Calculated properties

thermal ALD of TiSi2 on Si-terminated C54-TiSi2(111) using a TiI4/SiH4/H2 pulse sequence, doses: 10 Pa for 2 s then 100 Pa for 10 s then 100 Pa for 10 s, with 5 s purges / a mean-field microkinetic model on rev-vdW-DF2 (worse than guessing on published processes) (remark: this model missed its lab check; some by-products' volatility is assumed; saturation is unsure, as dense layers rebuild the surface; no growth of TiSi2; that may be false, as this functional puts deposition too far uphill) / net per-cycle Si growth at 200 °C: 0.017 atoms/nm² / net per-cycle Ti growth at 200 °C: 0.0087 atoms/nm²
thermal ALD cycle Ta(CH3)3Cl2 → purge → SiH3CH3 → purge for TaSi2 on the Si-terminated (10-12) surface of TaSi2, doses: 10 Pa for 2 s then 100 Pa for 10 s, with 5 s purges / a mean-field microkinetic model on RPBE//rev-vdW-DF2 (worse than guessing on published processes) (remark: this model missed its lab check; the model has no sink for the precursor's carbon, so any that stays limits growth; saturation is unsure, as dense layers rebuild the surface; no growth of TaSi2, with solid TaC favoured; that may be false, as this functional puts deposition too far uphill; not yet steady) / net per-cycle Si growth at 200 °C: 0.0076 atoms/nm² / net per-cycle Ta growth at 200 °C: 0.00 atoms/nm²
WCl5/SiH4/H2 thermal ALD of WSi2 (dosed in that order) on Si-terminated t-WSi2(112) (t = tetragonal), doses: 10 Pa for 2 s then 100 Pa for 10 s then 100 Pa for 10 s, with 5 s purges / a mean-field microkinetic model on RPBE//rev-vdW-DF2 (worse than guessing on published processes) (remark: this model missed its lab check; some by-products' volatility is assumed; saturation is unsure, as dense layers rebuild the surface; etching; that may be false, as this functional puts deposition too far uphill; etching may be this functional's error) / net per-cycle Si growth at 400 °C: -0.44 atoms/nm² / net per-cycle W growth at 400 °C: -0.22 atoms/nm²